Task: estimate the HSE06 hybrid DFT result for orthorhombic CsRb₄I₂Cl₃ in Immm.
Answer: average bond length from Cl to its 6 closest atoms 3.479 Å

Task: estimate the r2SCAN meta-GGA result for monoclinic Fr₂K₂Br₃Cl in Pm.
Answer: average bond length from Cl to its 6 closest atoms 3.428 Å and average bond length from Br to its 6 closest atoms 3.505 Å

Q: What does HSE06 hybrid DFT give for monoclinic RbKTl₂BrCl₃ in Pm?
A: The average bond length from Cl to its 6 closest atoms is 3.278 Å and the average bond length from Br to its 6 closest atoms is 3.344 Å.